compound; space group; method; remark; static k value
monoclinic Rb4Pd2AsP3; Pm, No. 6; PBEsol; doubtful; 12.2